DFT results

With LAK on r2SCAN geometries, we obtain for an In atom (bonded to 6 O at 2.06 to 2.33 Å) in amorphous InGaZnO4 generated with a cooling rate of 3 K/ps (quenched structure 4, no defects) (remark: such values missed their lab check, which had only other elements; a learned potential made the glass; the sign means little, as η is near 1) a quadrupole coupling C_Q of ¹¹⁵In of -225 MHz.